Simulation summary

| formula | case | method | remark | barium–iodine distance [Å] |
|---|---|---|---|---|
| gaseous BaI⁺ | singlet, cation of: barium monoiodide | ωB97X-D3(BJ) | the ion may have a lower form | 2.840 |